First-principles data

compound  symmetry  system  method  remark  result
Pb2HfTiO6  Pmm2  -  PBE  without LO-TO splitting  highest phonon wavenumber at q = 0 (without LO–TO splitting) 706 cm-1
cubic intermetallic HfFe2  Fd-3m, no. 227  ferromagnetic order  PBEsol  -  mean atomic volume 13.5 Å³/atom
C40 niobium disilicide  -  (0001) in-plane biaxial strain of -1.2%  r2SCAN  -  DOS near EF (about ±0.2 eV) 0.369 states/eV per atom; energy difference ΔE with respect to the unstrained lattice 5.946 meV per atom; average in-plane normal stress (+ tensile, − compressive) -5.371 GPa
KLi2BN2  I4/mmm  +1.5% biaxial strain in the (110) plane, other dimensions held  LDA  -  mean nearest-neighbour distance 1.836 Å; shortest N–neighbor distance in the first coordination shell 1.339 Å; longest N bond length in the first coordination shell 1.339 Å